According to r²SCAN+rVV10, Rb2MgCl4 (space group I4/mmm) has a cell volume per atom of 28.2 A^3/atom.